Compound  Symmetry  Case  Theory  Remark  Result
aqueous conversion of [Mn(C6H4N3)(H2O)5]⁺ (octahedral, sextet, ligand bound by 1 ring N) to [Mn(C6H4N3)(H2O)4]⁺ (trigonal bipyramidal, sextet, ligand bound by 1 ring N)  -  balanced by liquid water; ligand, in any protonation state: benzotriazole  PBE0-D3(BJ)/SMD//B3LYP-D4 with no outer waters  not checked against measurements; a structure keeps a stray imaginary mode  standard Gibbs energy change at 25 °C 9.2 kJ/mol
a-InGaZnO (In:Ga:Zn = 5:1:6)  -  defect-free quenched configuration #3  LAK ΔSCF on r²SCAN geometries  such values missed their lab check; a learned potential made the glass  change in the mean binding-energy difference O 1s less In 3d (relative to crystalline In2O3) -0.05 eV; change in the mean binding-energy difference O 1s less Ga 2p (relative to crystalline β-Ga2O3) -0.45 eV; change in the mean binding-energy difference O 1s less Zn 2p (relative to crystalline ZnO) -0.36 eV
MgF<sub>2</sub>(s)  P42/mnm  etch reaction MgF2(s) + 2 HCl(g) → MgCl2(g) + 2 HF(g)  rev-vdW-DF2//r²SCAN+rVV10  only r2SCAN+rVV10 has a lab check's verdict  overall reaction energy per atom removed 3.54 eV
gas-phase dissociative electron attachment e⁻ + Si(NMe2)3(NEtMe) → Si(NMe2)3 + NEtMe⁻  -  -  PBE0-D3(BJ)//ωB97X-D3(BJ)  not checked against measurements  thermochemical threshold energy at 0 K 3.49 eV
vacancy-compensated Sb-doped Pca2₁ Hf<sub>0.5</sub>Zr<sub>0.5</sub>O<sub>2</sub>, Sb on 18.8% of cation sites and vacancies on 4.69% of O sites  -  zero pressure, one Hf<sub>13</sub>Zr<sub>13</sub>Sb<sub>6</sub>O<sub>61</sub> SQS  r²SCAN+rVV10  not checked against measurements  theoretical band gap (counting any defect levels) 2.75 eV
surface reaction SiH<sub>3</sub>Cl(ad) → SiH<sub>2</sub>Cl(ad) + H(ad) on the Si termination of tetragonal MoSi<sub>2</sub>(112) in the presence of preadsorbed Si (16.9 atoms per nm²)  -  lateral cell area: 1.24 nm²  RPBE//rev-vdW-DF2  the surface itself rearranges; the layer rearranges into a lower form than its reference; the layer has a lower arrangement that the search missed; counts from the reactant's rearranged layer  reverse activation barrier from the separately adsorbed products 1.82 eV
gas-phase ion-pair formation e⁻ + RhCp(CO)(PH3) → RhCp(CO)⁻ + PH3⁺ + e⁻  -  -  B2GP-PLYP-D3(BJ)//ωB97X-D3(BJ)  not checked against measurements  thermochemical threshold energy at 0 K 10.33 eV
holes self-trapped as a peroxide in the +2 charge state in amorphous indium gallium oxide (In:Ga atomic ratio 3:1)  -  within a few Å of a VBM O site, initial bonds: O–In 2.03 Å, O–In 2.05 Å, O–In 2.21 Å  HSE06 (relaxed in HSE06)  a learned potential made the glass; not checked against measurements, and a related check on crystals missed; one site in one model; a lower form of another sort isn't counted  effective correlation energy U -0.88 eV
shorted FeCAP made of (001)-oriented Pca21 Hf<sub>0.5</sub>Zr<sub>0.5</sub>O<sub>2</sub> and W(110) electrodes  -  8 cation planes thick, ordered alloy, bcc W strained to fit the film, abrupt single-domain model, polarization counted from cubic fluorite, with Nb in place of all the outermost cations and 1/2 O added for each outermost cation at its top interface, polarized toward the top interface  PBEsol on r²SCAN+rVV10 geometries  not checked against measurements  shift of the top interface's electron barrier from the stoichiometric interface's -0.32 eV
Al(N(CH<sub>3</sub>)<sub>2</sub>)(acac)* → Al(N(CH<sub>3</sub>)<sub>2</sub>)* + acac* on Al/Ir-terminated IrAl(110)  -  acac: acetylacetonate  harmonic transition-state theory on RPBE//rev-vdW-DF2  the saddle has no imaginary mode on a rigid slab; the surface itself rearranges; a much lower path may exist; DFT didn't follow the whole path  log10 of the forward rate constant in s⁻¹ (200 °C) -11.2; log10 of the forward rate constant in s⁻¹ (300 °C) -7.2; log10 of the forward rate constant in s⁻¹ (400 °C) -4.4; log10 of the backward rate constant in s⁻¹ (300 °C, per site at unit coverages) 4.2
SiH<sub>2</sub>Cl<sub>2</sub>-adsorbed hydroxylated α-Al<sub>2</sub>O<sub>3</sub> (0001) surface, 15.3 bridging OH groups/nm²  -  undissociated, 0.73 molecules/nm²  r²SCAN+rVV10  a bond of the surface opens  shortest bond from adsorbate Si to surface O 1.74 Å; shortest hydrogen bond (O-H···Cl, from the surface's H to the acceptor) 2.15 Å; largest change in Si-Cl bond length on adsorption 0.263 Å; largest change in Si-H bond length on adsorption -0.004 Å
pristine Ru(0001)  -  RuO4 adsorbed on a full inhibitor layer of 3-hexyne (bound by hexyne → C6H9* + ½ H2; 3.2 per nm²), less one molecule per cell,, slab cell with a surface area of 1.57 nm²  optB88-vdW//r²SCAN+rVV10  not checked against measurements  molecular adsorption energy (negative if bound) -3.44 eV
the aqueous cleavage of the In-O bond of [In(OH)3-OSi(OH)3]⁻ (a cluster model of a silicate of In) by acid hydrolysis with H3O⁺  -  3 further explicit waters, etchant at 1 mol/L, hydrolysis  r²SCAN-D4/SMD//B3LYP-D4  this method missed its lab check; the metal has fewer neighbors than in many solids, so may react far more easily than its film; the metal may hold too few waters; ωB97M-V's barriers on metals are below measured ones; forms with a further bridge, which can be much lower, were left out  Gibbs energy barrier at 25 °C (largest rise from the reactants or any minimum reached first) 37.0 kJ/mol; log10 of the Eyring rate per bond in s⁻¹ (25 °C, 1 mol/L of etchant) 6.3
N on O's site in amorphous In-Ga-Zn oxide (In:Ga:Zn = 2:1:1)  -  at an O site originally bonded to Ga at 1.87 Å, In at 2.10 Å, In at 2.25 Å  r2SCAN  a learned potential made the glass; not checked against measurements, and a related check on crystals missed; the RPA puts such levels lower in energy; one site in one model  transition level below conduction band (+1/-1) 0.46 eV
bixbyite In<sub>2</sub>O<sub>3</sub>  Ia-3  fluorine in an interstitial position (F<sub>i</sub>), charge 0, spin 1/2, about C1 symmetry, nucleus: In with 6 O at 2.10 to 2.23 Å, 2.11 Å from the atom with the most spin  DD-PBE0 on HSE06 geometries  the isotropic part lacks core polarization  isotropic ¹¹⁵In hyperfine coupling a -115 MHz; axial ¹¹⁵In hyperfine coupling b (A∥ = a + 2b) -1.15 MHz
gas-phase dissociative electron attachment e⁻ + AlMeEt → AlMe + C2H5⁻  -  -  CCSD(T)//ωB97X-D3(BJ)  not checked against measurements  thermochemical threshold energy at 0 K 1.81 eV